Calculated properties

Al at the fcc Rh Σ9 (221)[1-10] symmetric tilt GB, substituting on the most compressed Rh site, one solute atom per 0.87 nm² | r²SCAN (remark: this method missed its lab check) | solute segregation energy, referenced to a substitutional site in bulk Rh (negative values favour segregation) 0.01 eV